Simulation summary

ωB97M(2)//PBE0-D3(BJ) run on the gas-phase reaction Ge(OiPr)4 → GeH(OiPr)3 + Me2CO (remark: not checked against measurements) finished: one-step enthalpy of the transition state relative to the reactants at 298 K = 244.2 kJ/mol
r2SCAN-D4//ωB97M-V run on gas-phase reaction Se(OtBu)2 + NH3 → Se(NH2)(OtBu) + tBuOH (remark: not checked against measurements; the barrier from the reactants' complex may be much higher) finished: apparent enthalpy barrier of the single step at 298 K, relative to infinitely separated reactants = 131.3 kJ/mol
ωB97M(2)//PBE0-D3(BJ) run on gas-phase reaction InH2(OMe) → InH3 + HCHO (remark: not checked against measurements) finished: one-step enthalpy of the transition state relative to the reactants at 298 K = 124.6 kJ/mol
r2SCAN-D4//ωB97X-D3(BJ) run on the gas-phase protolysis TiI4 + CH3CH(CH3)OH → Ti(CH3CH(CH3)O)I3 + HI (remark: the same calculation in ωB97M-V missed its lab check on activation energies) finished: enthalpy of activation at 298 K (singlet pathway, from separated reactants) = 4.3 kJ/mol